Computed values

ordered In0.5Ga0.5Se (P4/mmm, no. 123) / HSE06 (remark: doubtful) / formation energy referenced to the Fm-3m phases of InSe and GaSe: 8.602 meV per atom